{"formula": "wurtzite BeO", "sg": "P63mc", "case": "C on Be's site, charge -2, C relaxed off the site, like an interstitial beside a vacancy", "xc": "r2SCAN", "distance of the carbon atom from its nominal lattice position [Å]": 1.71}